DFT-HSE06 gives LaAuSi (space group Pmmm) (remark: doubtful: it includes the strain energy of another functional's geometry) an enthalpy of formation of -0.90 eV/atom.

rMGGAC gives NaSr2O6I (space group R-3) (remark: doubtful) a directionally averaged hole effective mass (harmonic mean) of 2.723 m_e.

DFT-PBEsol predicts that CaAg2In (space group Fm-3m) (at 3 GPa) has a DOS within ~0.2 eV of E_F of 0.423 states/eV per atom and an average electron speed at the Fermi level of 8.049 10⁵ m/s.

rev-vdW-DF2 gives CuBiOTe (space group P4/nmm) (uniaxially strained by -0.75% along [100]) a DOS within ~0.2 eV of E_F of 0.109 states/eV per atom.

DFT-PBEsol gives NaMg3ZnPAs2 (space group Pmm2) (remark: without LO-TO splitting) a highest Γ-point phonon frequency of 330 cm^-1.

DFT-HSE06 predicts that Ba2PdAuP2 (space group P-6m2) (at p = 4 GPa) (remark: doubtful: the average over energy may be far from the value at the Fermi level itself, and can even change the other way) has a DOS within ~0.2 eV of E_F of 0.167 states/eV per atom.

MVS predicts that Heusler MnFe2Si (ε_biax = -0.8% in the (110) plane) has a DOS within ~0.2 eV of E_F of 0.922 states/eV per atom, an average electron speed at the Fermi level of 3.178 10⁵ m/s, an electron spin polarization in an energy window around E_F of -36.87 % and a largest local spin magnetic moment μ_spin of 2.590 μB.

DFT-PBEsol gives Ti4Pt4Pb3Si (space group Amm2) (remark: doubtful) a static dielectric constant ε_0 of 28.2.

r2SCAN0 gives Be2SSe (space group P-4m2) a calculated band-gap energy of 4.39 eV.

GLLB-SC predicts that Ga2GeTe (space group I-42d) has a m_e* of 0.03 m_e.

rVV10 predicts that I (space group P2/c) (ε_biax = -1% in the (001) plane) has a longest I–X distance (X = first-shell neighbor) of 3.005 Å and an out-of-plane strain ε_⊥ for the (001) orientation of 1.322 %.

DFT-r2SCAN gives SrGe2Te3 (space group P-3m1) (keeping the SrSn2Te3 lattice) an average distance from each atom to its closest neighbor of 3.215 Å and a mean distance between the germanium site and the 6 closest atoms of 3.172 Å.